DFT results

PET-OMat-S (machine-learned potential) run on Ge1 Mn1 Ni4 (C2/m, no. 12) finished: volume = 11.5 Å³/atom
EAM (force field) run on CuAgAl12 (C2/m) finished: volume = 16.3 Å³/atom
r²SCAN+D4 run on Al2 Mg2 Zn3 (C2/m, no. 12) finished: volume = 16.6 Å³/atom
PBEsol run on Ag2 Ge1 Mg1 S4 (I-4, no. 82) finished: volume = 21.8 Å³/atom
r2SCAN run on In2 S4 Se1 (I4/m, no. 87) finished: volume = 24.8 Å³/atom
r2SCAN run on MgTi5N6 (C2/m) finished: volume = 9.5 Å³/atom
MACE-MPA-0 (machine-learned potential) run on Al5 Cu3 Ru2 (C2/m, no. 12) finished: volume = 14.4 Å³/atom
SevenNet-0 (machine-learned potential) run on Sr4Ti2MoRuO12 (I4/mmm) finished: volume = 12.7 Å³/atom